Calculated properties

FeSnMgF6(100) surface (C2), 7.9 Å film | HSE12s | largest spin moment on one atom: 3.598 μB
CoSc (Pm-3m) | TM (remark: doubtful: the moment doesn't fit the electron count, so bands are partly filled on this k-mesh) | largest spin moment on one atom: 0.737 μB